Simulation summary

WRb$_2$O$_4$(20$\bar{1}$) slab in C2/m, No. 12, terminated by Rb over O, from the bulk band edges by r²SCAN => electron affinity χ -0.22 eV
Ge5Si11 in P1, N on Ge's site, site 1a at 0.0 0.87 0.37, in the growth that favours it most by r2SCAN with HSE06 band edges => defect formation energy ΔH$_D$,q (q = +1, E$_F$ = E$_V$) 3.49 eV, defect formation energy ΔH$_D$,q (q = 0, E$_F$ = E$_V$) 3.50 eV, defect formation energy ΔH$_D$,q (q = -1, E$_F$ = E$_V$) 4.18 eV
SnCdCuAgSe$_4$ in I$\bar{4}$, No. 82, Gd$_\text{Cd}$ by HSE06 (remark: 4f levels left out) => (0/1+) defect level above the top of the valence band 0.61 eV, (0/1+) defect level below the bottom of the conduction band 0.00 eV
alpha-ZnSO$_4$(100) slab, terminated by O over S and 3 O, from the bulk band edges by r²SCAN => electron affinity χ 5.13 eV
Bi$_2$O$_2$Te(101) slab in I4/mmm, No. 139, terminated by half a plane of Te over O by r²SCAN => theoretical E$_g$,surf 0.13 eV
Zn2SnO4 in Cmmm, (110) surface, ending in Zn over O, from the bulk band edges by HSE06 => electron affinity χ 4.78 eV; vs experiment: Zn2SnO4 (Fd-3m): electron affinity 4.1 eV
stannite InZn$_2$CuSe$_4$, Zn$_\text{In}$ by r2SCAN with HSE06 band edges (remark: further charges may be stable) => unpaired-electron count n$_{unp}$ at a net charge of 0 1, unpaired-electron count n$_{unp}$ at a net charge of -1 0.00
Cd$_2$HgMgSe$_4$ in I$\bar{4}$2m, No. 121, In$_\text{Cd}$, under the most favorable growth conditions for the defect by r2SCAN+rVV10 with HSE06 band edges => defect formation energy ΔH$_D$,q (q = +1, E$_F$ = E$_V$) -1.14 eV, defect formation energy ΔH$_D$,q (q = 0, E$_F$ = E$_V$) 0.45 eV